DFT results

VMo (P4/mmm), 3 + 3 superlattice / PBEsol / elastic Debye temperature θ<sub>D</sub>: 413.7 K
Rb2K2CdBi2 (R-3m) / PBEsol / elastic Debye temperature θ<sub>D</sub>: 104.6 K
TiW2NbC4 (Pmm2) / PBEsol / elastic Debye temperature θ<sub>D</sub>: 660.5 K
Ti-Co-Ni compound Ti<sub>4</sub>CoNi<sub>7</sub> (P2/m) / PET-OMat-S (machine-learned potential) / elastic Debye temperature θ<sub>D</sub>: 502.5 K
Ru-In compound RuIn<sub>2</sub> (Fddd) / PBEsol / elastic Debye temperature θ<sub>D</sub>: 293.8 K
rubidium zinc antimonide RbZnSb (P-6m2) / PBEsol / elastic Debye temperature θ<sub>D</sub>: 204.2 K
Mg-Sc-Hf compound MgSc<sub>2</sub>Hf (P4/mmm) / HSE06 / elastic Debye temperature θ<sub>D</sub>: 323.0 K
hafnium titanium nitride HfTi<sub>3</sub>N<sub>4</sub> (Pmmm) / r2SCAN / elastic Debye temperature θ<sub>D</sub>: 746.0 K
Cu<sub>2</sub>MnSiSe<sub>2</sub>Te<sub>2</sub> (Fmm2) / PBEsol / elastic Debye temperature θ<sub>D</sub>: 232.4 K
HfTi<sub>2</sub>SiC<sub>4</sub> (P3m1) / PBEsol / elastic Debye temperature θ<sub>D</sub>: 450.6 K
Mo-Au-Ag compound MoAu<sub>2</sub>Ag (P4/mmm) / PBEsol / elastic Debye temperature θ<sub>D</sub>: 244.6 K
K2I3Cl (P-1) / r2SCAN / elastic Debye temperature θ<sub>D</sub>: 109.2 K
Sn3Ge3SiC (Pm) / PET-OMAD-S (machine-learned potential) / elastic Debye temperature θ<sub>D</sub>: 195.2 K
cesium yttrium thallium telluride CsY<sub>2</sub>TlTe<sub>4</sub> (P-6m2) / LDA / elastic Debye temperature θ<sub>D</sub>: 186.2 K
indium gallium aluminum arsenide In<sub>3</sub>Ga<sub>2</sub>Al<sub>2</sub>As<sub>7</sub> (I-4m2) / PBEsol / elastic Debye temperature θ<sub>D</sub>: 292.6 K
In<sub>4</sub>Te<sub>3</sub>N (Pm-3m) / PET-OMAD-S (machine-learned potential) / elastic Debye temperature θ<sub>D</sub>: 205.1 K
BaAl<sub>2</sub>S<sub>2</sub>Se<sub>2</sub> (Cccm) / HSE12s / elastic Debye temperature θ<sub>D</sub>: 251.6 K
Y2SbTe (R-3m) / PBEsol / elastic Debye temperature θ<sub>D</sub>: 262.0 K
TiSi<sub>3</sub>C<sub>4</sub> (P3m1) / PBEsol / elastic Debye temperature θ<sub>D</sub>: 766.8 K
ordered CdS0.25Se0.25Te0.5 (Amm2) / PET-OMAD-S (machine-learned potential) / elastic Debye temperature θ<sub>D</sub>: 171.4 K
rubidium bismuth indium chloride RbBiIn<sub>2</sub>Cl<sub>6</sub> (R3) / HSE06 / elastic Debye temperature θ<sub>D</sub>: 77.67 K
LiAgZnBr4 (I-4) / PBEsol / elastic Debye temperature θ<sub>D</sub>: 129.0 K
Pt<sub>3</sub>S<sub>4</sub>Te<sub>2</sub> (C2/m) / rVV10 / elastic Debye temperature θ<sub>D</sub>: 210.1 K
CdZnGeO<sub>4</sub> (Imma) / PBEsol / elastic Debye temperature θ<sub>D</sub>: 452.0 K
Mg<sub>2</sub>SnGe<sub>2</sub>O<sub>8</sub> (C2/m) / SevenNet-l3i5 (machine-learned potential) / elastic Debye temperature θ<sub>D</sub>: 436.9 K
Ga<sub>3</sub>BNAs<sub>3</sub> (Cm) / PBEsol / elastic Debye temperature θ<sub>D</sub>: 369.0 K
Cu<sub>2</sub>ZnSiO<sub>4</sub> (C2/m) / PBE0 / elastic Debye temperature θ<sub>D</sub>: 505.0 K
SrZrAs2O8 (C2/m) / MACE-MPA-0 (machine-learned potential) / elastic Debye temperature θ<sub>D</sub>: 376.0 K
W-Ta-Nb-Al compound WTaNbAl<sub>9</sub> (Fmm2) / PBEsol / elastic Debye temperature θ<sub>D</sub>: 527.2 K
In2Al3As3P2 (Imm2) / PET-OMat-S (machine-learned potential) / elastic Debye temperature θ<sub>D</sub>: 336.5 K
yttrium nickel arsenide YNiAs (P6<sub>3</sub>/mmc) / PBEsol / elastic Debye temperature θ<sub>D</sub>: 366.7 K
SnSi<sub>3</sub>CGe<sub>3</sub> (P3m1) / PBEsol / elastic Debye temperature θ<sub>D</sub>: 433.2 K